compound; symmetry; method; remark; formation energy from the elements [eV atom⁻¹]
NaMgAuF6; P312, no. 149; SevenNet-l3i5 (machine-learned potential); -; -2.25
AgSnP; R3m; SOGGA; -; 0.14
Bi3SbSe2Te4; Pm, no. 6; r2SCAN+rVV10; doubtful: it includes the strain energy of another functional's geometry; -0.30
LiBaSeH; P4/nmm, no. 129; HSE06; doubtful: it includes the strain energy of another functional's geometry; -1.21
YCu2Al; R-3m, no. 166; PET-MAD-S 1.6 (machine-learned potential); -; -0.38
K2AgAuTe2; P-6m2, no. 187; r2SCAN; -; -0.77
Hf2PbN; P63/mmc, no. 194; TM; -; -0.97
cubic MnZrF6; -; PBEsol; -; -3.20
MgZnSi; F-43m, no. 216; RPA@r2SCAN; -; 0.05
NiCo2Ga3; P4/mmm, no. 123; PET-OMat-S (machine-learned potential); -; -0.29
Y4Zr; I4/m, no. 87; HSE06; -; 0.13
BaTeWO6; P3; PBEsol; -; -2.11
Ti2Si3; P63/mmc, no. 194; r2SCAN+rVV10; -; -0.41
Ni2InSn; Cmcm, no. 63; r2SCAN; -; -0.04
matlockite-type BaFI; P4/nmm, no. 129; PBEsol; -; -3.02
Sn2InN; R3m, no. 160; LAK; doubtful: it includes the strain energy of another functional's geometry; 0.41